DFT results

Q: What does r²SCAN give for an O atom (of a hydroxyl; neighbours Ga at 2.02 Å (which has 5 O), Zn at 2.07 Å (4 O), In at 2.48 Å (6 O); H at 0.979 Å; 0.98 Å from the defect) at interstitial H (charge +1; as a hydroxyl; nearest metals Ga at 2.5 Å, Zn at 2.6 Å, In at 2.8 Å, In at 2.8 Å and In at 3.0 Å) in In-Ga-Zn oxide (amorphous, 2:2:1 metal atomic ratio) (remark: not checked against measurements; a learned potential made the glass; without the cell's charged background, about 0.2 eV higher per unit of positive charge; with the core hole its sign may differ)?
A: The O 1s BE shift (initial state only) vs. mean O BE of the defect-free film is 1.11 eV and the change in the atom's initial-state O 1s binding energy on introducing the defect is 1.67 eV.

Task: estimate the r²SCAN result for an O atom (bonded to 2 In and 1 Ga; 3.69 Å from the defect) at interstitial H (charge +1; as a hydroxyl; nearest metals Zn at 2.4 Å, Zn at 2.4 Å, In at 2.6 Å, Zn at 2.7 Å and In at 2.9 Å) in amorphous InGaZnO4 generated with a cooling rate of 3 K/ps (remark: not checked against measurements; a learned potential made the glass; without the cell's charged background, about 0.2 eV higher per unit of positive charge; with the core hole its sign may differ).
Answer: O 1s BE shift (initial state only) vs. mean O BE of the defect-free film -0.94 eV and change in the atom's initial-state O 1s binding energy on introducing the defect 0.15 eV

Task: estimate the r²SCAN result for an O atom (bonded to 2 In and 1 Zn; to 1 In and 2 Zn without the defect; 2.29 Å from the defect) at an O vacancy holding one H (charge +1; as H on metal; the missing O was bonded to 3 In and 1 Zn; nearest metals In at 1.9 Å, Zn at 2.0 Å, In at 2.5 Å, In at 3.1 Å and Zn at 3.5 Å) in In-Ga-Zn oxide (amorphous, 4:2:3 metal atomic ratio) (remark: not checked against measurements; a learned potential made the glass; without the cell's charged background, about 0.2 eV higher per unit of positive charge; with the core hole its sign may differ).
Answer: O 1s BE shift (initial state only) vs. mean O BE of the defect-free film -0.09 eV and change in the atom's initial-state O 1s binding energy on introducing the defect 0.49 eV

Q: What does r²SCAN give for an O atom (neighbours Ga at 1.80 Å (which has 4 O), In at 2.05 Å (6 O), In at 2.16 Å (6 O); 2.2 Å from the defect) at an O vacancy (charge +2; the missing O was bonded to 1 In and 2 Ga; nearest metals Ga at 2.3 Å, In at 2.5 Å, Ga at 2.6 Å, In at 3.1 Å and In at 3.6 Å) in In-Ga-Zn oxide (amorphous, 2:1:1 metal atomic ratio) (remark: not checked against measurements; a learned potential made the glass; without the cell's charged background, about 0.2 eV higher per unit of positive charge; with the core hole its sign may differ)?
A: The O 1s BE shift (initial state only) vs. mean O BE of the defect-free film is -0.30 eV and the change in the atom's initial-state O 1s binding energy on introducing the defect is -0.73 eV.

Task: estimate the r²SCAN result for an O atom (bonded to 2 Ga and 1 Zn; 2.64 Å from the defect) at interstitial H (charge +1; as a hydroxyl; nearest metals In at 2.4 Å, Ga at 2.5 Å, Ga at 2.6 Å, Ga at 2.8 Å and Ga at 3.0 Å) in In-Ga-Zn oxide (amorphous, 1:4:1 metal atomic ratio) (remark: not checked against measurements; a learned potential made the glass; without the cell's charged background, about 0.2 eV higher per unit of positive charge; with the core hole its sign may differ).
Answer: O 1s BE shift (initial state only) vs. mean O BE of the defect-free film -0.09 eV and change in the atom's initial-state O 1s binding energy on introducing the defect 0.23 eV

Q: What does r²SCAN give for an O atom (bonded to 2 In and 1 Zn; 3.55 Å from the defect) at interstitial H (charge -1; as a hydroxyl; nearest metals Ga at 2.4 Å, In at 2.8 Å, In at 2.9 Å, In at 3.1 Å and Ga at 3.1 Å) in In-Ga-Zn oxide (amorphous, 3:2:1 metal atomic ratio) (remark: not checked against measurements; a learned potential made the glass; metals trap two of the electrons, and in HSE06 such forms are almost never as stable as charge +1; includes a lasting rearrangement of the glass; without the cell's charged background, about 0.2 eV higher per unit of positive charge; with the core hole its sign may differ)?
A: The O 1s BE shift (initial state only) vs. mean O BE of the defect-free film is -0.54 eV and the change in the atom's initial-state O 1s binding energy on introducing the defect is -0.41 eV.

Task: estimate the r²SCAN result for an O atom (bonded to 2 In and 2 Zn; 3.00 Å from the defect) at interstitial H (charge -1; as H on metal; nearest metals In at 1.7 Å, Zn at 2.4 Å, Zn at 2.4 Å, Zn at 2.5 Å and In at 2.8 Å) in In-Ga-Zn oxide (amorphous, 3:1:2 metal atomic ratio) (remark: not checked against measurements; a learned potential made the glass; usually not the lowest form at this charge; without the cell's charged background, about 0.2 eV higher per unit of positive charge; with the core hole its sign may differ).
Answer: O 1s BE shift (initial state only) vs. mean O BE of the defect-free film 0.01 eV and change in the atom's initial-state O 1s binding energy on introducing the defect -0.07 eV

Q: What does r²SCAN give for an O atom (bonded to 1 Ga and 2 Zn; 3.14 Å from the defect) at interstitial H (charge -1; as H on metal; nearest metals Zn at 1.7 Å, In at 1.8 Å, Ga at 2.8 Å, In at 3.2 Å and Zn at 3.2 Å) in In-Ga-Zn oxide (amorphous, 1:3:2 metal atomic ratio) (remark: not checked against measurements; a learned potential made the glass; the structure isn't a minimum in HSE06; usually not the lowest form at this charge; without the cell's charged background, about 0.2 eV higher per unit of positive charge; with the core hole its sign may differ)?
A: The O 1s BE shift (initial state only) vs. mean O BE of the defect-free film is -0.43 eV and the change in the atom's initial-state O 1s binding energy on introducing the defect is -0.01 eV.